Calculated properties

We ran r2SCAN+rVV10 on P-3m1 BaMg2Sb2(0001) on Fm-3m YN(100) and found that its interface separation energy is 0.839 J/m^2, its shortest interatomic distance across the interface is 2.16 Å and its interface dipole potential is 0.965 eV.
We ran r²SCAN on hexagonal Ir$_3$CoRe$_3$W in P-6m2, #187 and found that its formation energy is -0.10 eV/atom.
When monoclinic Sn$_3$Zn$_4$CdHg$_3$PbO$_{16}$ in P2, #3 is calculated with r²SCAN, the cell volume per atom is 13.2 Å³ per atom.
When Ga$_2$AsSb(110) contacted by Y$_3$Si$_5$ is calculated with r2SCAN with HSE06 band edges (remark: this method failed a lab check: a barrier's change between two contacts on one III–V crystal; this method failed a lab check: a barrier's change between two nitrides or other such compounds on Si or Ge), the Schottky barrier height for electrons is 0.0717 eV and the Schottky barrier height for holes is 0.340 eV.
We ran r2SCAN+rVV10 with HSE06 band edges on the cubic NaCl(100)/cubic ZnAl$_2$O$_4$(100) interface and found that its valence band step from the substrate to the film is -0.376 eV and its conduction band step from the substrate to the film is 0.270 eV.
We ran r2SCAN+rVV10 on P63mc ZnO(10-10) on Fm-3m BaTe(100) and found that its interface separation energy is 1.35 J/m^2, its shortest interatomic distance across the interface is 2.56 Å and its interface dipole potential is 0.760 eV.
When the a-SiO$_2$–BaCu interface is calculated with r2SCAN with HSE06 band edges (remark: a learned potential made the glass; doubtful), the Schottky barrier height for holes is 6.27 eV.
We ran r2SCAN+rVV10 with HSE06 band edges on ZrSSe on PtTeSe and found that its conduction band step from the bottom layer to the top layer is -0.375 eV.
When the a-SiO$_2$–Mg interface is calculated with r2SCAN with HSE06 band edges (remark: a learned potential made the glass; doubtful), the Schottky barrier height for holes is 5.87 eV.
We ran r2SCAN+rVV10 on fcc Pt(111) covered by fcc Au(111) and found that its interface separation energy is 2.95 J/m^2, its shortest interatomic distance across the interface is 2.66 Å and its CPD is -0.562 eV.
When InSe(0001) (P-6m2) covered by tetragonal Cu$_2$S(102) is calculated with r2SCAN+rVV10, the interface separation energy is 0.501 J/m^2, the shortest interatomic distance across the interface is 2.48 Å and the interface dipole potential is 0.583 eV.
We ran r2SCAN+rVV10 on cubic CsF(100) covered by fcc Pt(100) (remark: this method failed a lab check: work of separation) and found that its interface separation energy is 0.541 J/m^2.
We ran r2SCAN+rVV10 on fluorite-type HgF$_2$(110) covered by Heusler Co$_2$FeSi(110) (remark: this method failed a lab check: work of separation) and found that its interface separation energy is 2.25 J/m^2.
When the junction between In$_{0.625}$Al$_{0.375}$P and ZnSe$_{0.875}$Te$_{0.125}$ grown on GaAs(110) is calculated with HSE06 + SOC (remark: this method failed a lab check: barrier for electrons), the conduction band step from the first layer to the second layer is -0.101 eV.
When hexagonal ZnO(11-20) covered by cubic ZnGa$_2$O$_4$(111) is calculated with r2SCAN+rVV10, the interface separation energy is 1.90 J/m^2, the shortest interatomic distance across the interface is 1.79 Å and the interface dipole potential is -0.911 eV.
We ran HSE06 with r2SCAN's spin-orbit shift on the 2D heterostructure HfS$_2$/MoSSe and found that its computed bandgap of the bottom layer is 1.94 eV and its computed bandgap of the top layer is 2.01 eV.